Formula  Space group  Case  Functional  Remark  Result  measured
monoclinic TaGaS2Se2  Pm  -  r²SCAN+D3(BJ)  -  mass density 5.763 g/cm^3; mean distance to the closest neighbouring atom 2.412 Å; cell parameter a 5.983 Å; unit-cell parameter b 3.521 Å; lattice parameter c 6.485 Å; interaxial angle β in the conventional cell 94.39 °  -
orthorhombic ScBO3  Pmmn  -  GGA-PBE  -  mass density 3.205 g/cm^3; mean distance to the closest neighbouring atom 1.484 Å; cell parameter a 3.424 Å; unit-cell parameter b 5.143 Å; lattice parameter c 6.106 Å; average distance from the Sc site to its 12 nearest neighbors 2.594 Å  ScBO3 (calcite type, R-3c): density 3.45 g/cm³
rhombohedral NaBS2  R3m  -  GGA-PBE  -  mass density 2.248 g/cm^3; mean distance to the closest neighbouring atom 2.059 Å; cell parameter a 3.450 Å; lattice parameter c 21.05 Å; average distance from the Na site to its 4 nearest neighbors 2.636 Å  -
trigonal ordered Mg0.5Cd0.5Te  P3m1  -  GGA-PBE  -  mass density 4.631 g/cm^3; mean distance to the closest neighbouring atom 2.829 Å; cell parameter a 4.633 Å; lattice parameter c 7.561 Å; average distance from the Te site to its 4 nearest neighbors 2.837 Å  -
hexagonal NbWTe4 (niobium tungsten telluride)  P-6m2  -  rVV10  -  mass density 7.966 g/cm^3; mean distance to the closest neighbouring atom 2.804 Å; cell parameter a 3.664 Å; lattice parameter c 14.11 Å; average distance from the Te site to its 3 nearest neighbors 2.804 Å  -
Heusler Ru2MnSi  Fm-3m  +1.5% (001) biaxial strain  GGA-PBEsol  -  mass density 9.322 g/cm^3; mean distance to the closest neighbouring atom 2.546 Å; shortest Si–neighbor distance in the first coordination shell 2.546 Å; largest Si–ligand distance in the first coordination shell 2.546 Å; perpendicular strain ε_⊥ along the (001) normal -1.337 %  -
SrCaF4  P4/mmm  -  GGA-PBE  -  mass density 3.664 g/cm^3; mean distance to the closest neighbouring atom 2.441 Å; cell parameter a 4.018 Å; lattice parameter c 5.718 Å; average distance from the Sr site to its 8 nearest neighbors 2.505 Å  -
cubic Mn  Im-3m  -  GGA-PBE  not the ground state  mass density 8.356 g/cm^3; mean distance to the closest neighbouring atom 2.421 Å; cell parameter a 2.795 Å; average distance from the Mn site to its 8 nearest neighbors 2.421 Å  Mn (I-43m): density 7.32 g/cm³